First-principles data

formula	symmetry	functional	remark	E_form [eV atom⁻¹]
Pb2FeTaO6	Pmm2	DFT-PBEsol	not the ground state	-1.84